Computed values

Within PBEsol on HSE06 geometries, interstitial H in o-HfO2 (space group Pca21, orthorhombic) (charge 0, spin 1/2, about C1 symmetry, nucleus: O with 4 Hf at 2.11 to 2.25 Å, 2.58 Å from the atom with the most spin) (remark: this charge is never the stable one; the electron may be partly the host's own) is found to have a ¹⁷O A_iso of -8.03 MHz, an anisotropic part b of the ¹⁷O hyperfine interaction (A∥ = a_iso + 2b) of -3.36 MHz, a ¹⁷O NQCC of -1.32 MHz and a net spin within the atom's Voronoi cell of 0.033 electrons.
Within DFT (r2SCAN), a P-for-O substitution in anatase TiO2 (space group I41/amd, tetragonal) is found to have a Bader charge on P for defect charge state q = +7 of 3.87 e, a Bader charge on P for defect charge state q = +5 of 2.52 e and a Bader charge on P for defect charge state q = -1 of -0.86 e.
Within LAK on r2SCAN geometries, an O atom (bonded to 2 In and 2 Zn; 3.57 Å from the defect) at an O vacancy holding one H (charge +1; as H on metal; the missing O was bonded to 1 In, 1 Ga and 2 Zn; nearest metals Ga at 1.9 Å, In at 2.2 Å, Zn at 2.3 Å, Zn at 2.5 Å and Zn at 3.6 Å) in a-InGaZnO4 (cooling rate 270 K/ps) (remark: such values missed their lab check; a learned potential made the glass; includes a lasting rearrangement of the glass) is found to have a ¹⁷O quadrupolar coupling constant C_Q of 2.72 MHz.
Within transition-state theory on rev-vdW-DF2//r2SCAN+rVV10, the reaction MoCl5 → MoCl4* + Cl* at a full inhibitor layer of aniline (bound by aniline → C6H6N* + ½ H2; 4.5 per nm²), less one molecule per cell, on bare TiN(100) slab (surface cell area 1.78 nm², p = 10 Pa) (remark: not checked against measurements; from a constrained structure, not a true saddle; the adsorbed precursor is ionized, so this holds only at about one per cell; the top may be a constrained point on the way into the layer; with estimated vibrations) is found to have an activation energy of the reaction from the adsorbed state, from the local Arrhenius slope at 400 °C of 0.35 eV and a decadic logarithm of the rate coefficient in s⁻¹ for reaction out of the adsorbed state at 400 °C of 9.5.
Within PBEsol ΔSCF on HSE06 geometries, a Si atom (bonded to 1 N at 1.61 Å and 3 O at 1.62 to 1.83 Å; 1.7 Å from the defect's centre; 1.5 Å into the amorphous SiO2 from the interface) at an O vacancy (charge 0; 1.4 Å into the amorphous SiO2 from the interface) in a stack of SiO2 with an underlying Si3N4 layer (remark: atoms' shifts narrowly missed their lab check; one small model of the interface; atoms move off their sites; the frozen core made Si's shifts 12% too large in test molecules; includes this model's interface dipole) is found to have a Si 2p binding energy shift relative to the average inside the defect-free amorphous Si3N4 of 0.72 eV, an initial-state (IS) core-level shift ΔEIS of Si 2p, with the mean binding energy inside the defect-free amorphous Si3N4 taken as zero of 0.22 eV and a final-state shift ΔEFS(Si 2p) vs. the mean line inside a-Si3N4 without the defect of 0.50 eV.
Within transition-state theory on r2SCAN+rVV10, the reaction Si-O + NH3 → Si-NH2 + H-O of one molecule with one Si-O bond in amorphous fluorinated silicon oxide (SiOF) with 7 at.% fluorine (simulation cell Si36F8O68) (for one representative 1.62 Å Si–O bond, attacked Si coordinated by 4 O, leaving O by 2 Si, Si–O–Si angle 142°) (remark: not checked against measurements; the glass is a bond-switching model; other bonds change too; may be several orders of magnitude too high; no tunnelling or back reaction) is found to have a reaction rate per bond at 25 °C in equilibrium with a gas reservoir at 1 bar (log10 of the value in s⁻¹) of -20.9.
H2PO4⁻-mediated Si–N bond breaking in the Si(NHSiH3)2F-NHSiH3 cluster model of silicon nitride in water (associative pathway, 3 additional explicit waters, etchant concentration 1 mol/L) was studied in PBE0-D3(BJ)/SMD//B3LYP-D4 (remark: this method missed its lab check), where its ΔGPC relative to isolated reactants (T = 25 °C) equals -11.6 kJ mol⁻¹.
Within HSE06 (partly with r2SCAN force constants) + T-matrix and Boltzmann transport, a C-for-N substitution in AlN (defect charge -1, conc. 1E20 cm-3, temp. 300 K, relaxation-time approx., w/o free-carrier scattering) (remark: the same calculation in r2SCAN missed its lab check on dopants that give free carriers; the defect's scattering is probably a little low; the change in the bonds probably reaches beyond the atoms calculated) is found to have a frequency below which phonons contribute 50% of κL of 4.8 THz and a phonon mean free path at 50% cumulative thermal conductivity of 320 nm.
Within DD-r2SCAN, a complex of a Li-for-Ga substitution and a N monovacancy in GaN (M_tot = 1 μ_B at q = 0, M_tot = 0 μ_B at q = -1, metastable state at q = -1) (remark: one charge is never the lowest (negative U); such barriers missed their lab check, and real ones can be far lower) is found to have an Eb,n (classical, CC diagram, q = 0 before capture) of 0.34 eV, a Marcus barrier for electron capture in charge state 0 of 0.37 eV and a hole capture barrier from Marcus theory (initial charge state -1) of 0.07 eV.
The reaction C2H3O2* + H2O → AcOH + OH* at a full inhibitor layer of acetic acid (bound by AcOH + OH* → C2H3O2* + H2O; 4.5 per nm²) on hydroxylated monoclinic ZrO2(-111), with 4.5 bridging OH per nm² (1.33 nm² cell) was studied in optB88-vdW//r2SCAN+rVV10 (remark: r2SCAN+rVV10 missed its lab check on layers' densities and losses; a higher saddle may lie on the way; the saddle may be that of another motion), where its ΔE‡ (from the adsorbed state) equals 1.38 eV and its transition-state energy relative to the separated reactants equals 0.21 eV.
the ionizing collision of an electron with a free TeI3 molecule producing TeI2 + I⁺ + 2e was studied in CCSD(T)//ωB97X-D3(BJ) (remark: not checked against measurements), where its thermodynamic threshold energy at 0 K equals 10.71 eV.
O adatom on clean Nb(110) (coverage of 0.81 × 10¹⁴ cm⁻²) was studied in vdW-DF2 (remark: the same calculation in r2SCAN+rVV10 missed its lab check), where its adsorbate binding energy Eb (more negative = stronger binding) equals -7.61 eV and its adsorption energy referenced to half a gas-phase O2 molecule equals -4.92 eV.
Within PBEsol on HSE06 geometries, a complex of an O monovacancy and interstitial H in hexagonal GeO2 (charge 0, spin 1/2, about C1 symmetry, nucleus: O with 2 Ge at 1.73 to 1.78 Å, 3.97 Å from the atom with the most spin) (remark: this charge is never the stable one) is found to have a ¹⁷O A_iso of -58.8 MHz, an anisotropic part b of the ¹⁷O hyperfine interaction (A∥ = a_iso + 2b) of -10.5 MHz, a ¹⁷O NQCC of -6.66 MHz and a net spin within the atom's Voronoi cell of 0.066 electrons.
Within DFT (r2SCAN), O_i migration in Ni2Si (space group Pnma, orthorhombic) (at the highest-energy saddle point for 3D diffusion, O coordinated by 1 Si and 2 Ni) is found to have a lower vibrational energy ħω of O perpendicular to the migration path (host atoms fixed) of 53 meV and a ħω of O (stiffer of two modes perpendicular to the path, fixed host) of 90 meV.
Within r2SCAN+rVV10, a gain peak (mostly the symmetric Ge-H stretch of GeH3 bonded to Ge) in the infrared difference spectrum (after less before, reacting groups only, field normal to the surface, 20 cm-1 line width) of the step GeH4(g) → GeH3* + H* (at neighbouring atoms of two dimers in one row (bare Si and bare Ge)) on bare Si(001) slab with the (2×1) reconstruction (lateral cell size 2.4 nm²) (remark: the product may have lower forms) is found to have a harmonic vibrational wavenumber ν̃ of 2137 cm-1.
The reaction Ru(cymene)(chd·H)* + H2 → RuH(cymene)(chd·H)* + H* (with that H on an atom that held the fragment) on methylated amorphous SiO2 (a model of SiOCH), with 2.8 Si-CH3 and 1.4 OH per nm², carrying the product of O-H* + Ru(cymene)(chd) → O-Ru(cymene)(chd·H)* (1.45 nm² cell) was studied in HSE06-D3(BJ)//r2SCAN+rVV10 (remark: not checked against measurements; a product has no bond to the surface, and might desorb; one patch of a glass that a learned potential made; other bonds change too; the slab may have a lower form), where its ΔE, separated reactants → adsorbed products equals -0.77 eV.
Within r2SCAN ΔSCF on r2SCAN+rVV10 geometries, a C atom (bonded to O and 2 C, and to 2 W of the surface) of intact adsorbed acetylacetone (enol) on pristine W(110) (coverage 0.88 × 10¹⁴ cm⁻²) (remark: its lab check passed, but had no case like this) is found to have a C 1s binding energy (referenced to the Fermi level, calibrated to one measured line) of 286.27 eV.
Within optB88-vdW//rev-vdW-DF2, the reaction Rh(EtCp)* → Rh* + (EtCp)* on Rh(111) (remark: the same calculation in rev-vdW-DF2 missed its lab check; DFT didn't follow the whole path) is found to have an activation barrier relative to the adsorbed reactant of 1.00 eV.
Ce-doped tetragonal HfO2 (P42/nmc) with 6.25% of the cation sites substituted (εxx = εyy = -1% referred to the polar phase's (001) plane, this phase's own lowest-energy orientation, one SQS realization, Hf30Ce2O64) was studied in DFT (LDA) (remark: the same calculation in r2SCAN+rVV10 missed its lab check), where its energy above the polar Pca2_1 film equals 50.6 meV per formula unit.
Within HSE06 (relaxed in HSE06), N on O's site in amorphous In-Zn oxide (In:Zn = 1:1) (at an O site originally bonded to Zn at 1.97 Å, Zn at 1.98 Å, Zn at 2.02 Å, In at 2.21 Å, Fermi level at the conduction band minimum, against ½N2 and ½O2) (remark: a learned potential made the glass; not checked against measurements, and a related check on crystals missed; one site in one model) is found to have a formation energy in charge state +1 of 5.29 eV, a formation energy in charge state 0 of 4.79 eV and a formation energy in charge state -1 of 4.10 eV.
A Ni-for-Ga substitution in GaSb was studied in DD-RSH-CAM (remark: this charge state isn't settled), where its dNN(Ni–Sb) at q = -1 equals 2.62 angstrom and its off-center distance of the Ni dopant, charge state -1 equals 0.07 angstrom.
a stack of amorphous HfO2 between TaN(001) electrodes with 4.8 extra O atoms/nm² (interface ID: 1) was studied in DFT-PBEsol (remark: one small model of the interface; the same calculation in HSE06 failed its lab check on electron barriers), where its hole Schottky barrier height at the metal/oxide interface equals 2.79 eV.
Within HSE06 ΔSCF on r2SCAN+rVV10 geometries, an O atom (in CO; bonded to C) of reacted Mo(CO)6 (split into C5MoO5 (on Ge) and CO (on Ge)) on Ge(100)-p(2×2) (clean, buckled dimers) (coverage 0.78 × 10¹⁴ cm⁻²) (remark: its lab check passed, but had no case like this; other products may be lower; less sure, as electrons probably drifted into a level that the hole pulls down) is found to have an EB(O 1s) (adsorbate-free surface E_vac = 0, calibrated to one experimental line) of 538.50 eV.
Ta on Ti's site in amorphous Ti42C17N41 (mean over sites) was studied in DFT (r2SCAN) (remark: not checked against measurements; a learned potential made the glass; sites were chosen for an easy hop of the host's atom), where its Eb(solute–V_Ti), neighbouring pair, positive for attraction equals 0.12 eV, its migration energy for exchange with a neighbouring Ti vacancy equals 1.99 eV and its relative activation energy for vacancy hopping vs Ti (barrier difference less binding) equals 0.46 eV.
Within a collision-limit estimate on ωB97M(2)//PBE0-D3(BJ), the gas-phase reaction SnMe3F → SnMe2F + Me (remark: not checked against measurements) is found to have a log10 k∞ (s⁻¹), upper bound, 200 °C of -14.2, a log10 k∞ (s⁻¹), upper bound, 300 °C of -8.5 and a log10 k∞ (s⁻¹), upper bound, 400 °C of -4.4.
Within DFT (r2SCAN), an In atom (with a share of the trapped electrons; neighbours O at 2.07, 2.22, 2.23 and 2.34 Å; H at 1.70 Å; nearest metal Ga at 2.88 Å; 1.7 Å from the defect) at an O vacancy holding one H (charge -1; as H on metal; the missing O was bonded to 4 In; nearest metals Ga at 1.6 Å, In at 2.2 Å, In at 2.3 Å, In at 2.6 Å and In at 3.7 Å) in amorphous indium-gallium oxide (3:1 In:Ga) (remark: a learned potential made the glass; it may ionize in a larger cell; metals trap two of the electrons, and in HSE06 such forms are almost never as stable as charge +1) is found to have a s-electron gain inside the atomic sphere vs. the same atom with no defect of 0.08.
the loss of PF3 from IrCl(PF3) to give IrCl in the gas phase was studied in B2GP-PLYP-D3(BJ)//ωB97X-D3(BJ) (remark: not checked against measurements), where its BDE(0 K) equals 2.54 eV.
Within transition-state theory with Eckart tunneling on ωB97M-V//ωB97X-D3(BJ), the gas-phase protolysis SiH3N(CH3)2 + HCOOH → SiH2(N(CH3)2)(OCHO) + H2 (remark: this method missed its lab check on rates) is found to have a log₁₀ reaction probability per collision (100 °C, high-pressure limit) of -17.8, a log₁₀ reaction probability per collision (200 °C, high-pressure limit) of -15.4, a log₁₀ reaction probability per collision (300 °C, high-pressure limit) of -13.7 and a log₁₀ reaction probability per collision (400 °C, high-pressure limit) of -12.5.
Within r2SCAN+rVV10, one Fe atom on free-standing monolayer 1H-MoS2 with a vacancy of one Mo and three of its S neighbours (cut from the upper face) (remark: not checked against measurements; the atom falls into the opening, which then holds it; a hop in from further out wasn't calculated; leaving the opening costs more) is found to have a through-sheet diffusion barrier from above, starting at the landing site of 0.00 eV and a penetration barrier from below, relative to the landing site of 0.00 eV.
the gas-phase dissociation BMe2(OH2) → BMe2 + H2O was studied in r2SCAN-D4//ωB97X-D3(BJ) (remark: not checked against measurements), where its BDE(0 K) equals 0.23 eV.
Co-substituted polar orthorhombic HfO2 with Co on 6.25% of cation sites and 3.12% of the O sites vacant to compensate it (relaxed lattice parameters and positions (zero stress), one Hf30Co2O62 SQS, no configurational averaging) was studied in HSE06 on r2SCAN+rVV10 geometries (remark: not checked against measurements), where its computed bandgap energy (counting any defect levels) equals 4.28 eV.
gaseous WOS (name: oxosulfidotungsten) was studied in ωB97X-D3(BJ) (remark: a ground state's spin is unsure), where its zero-point vibrational energy equals 0.118 eV.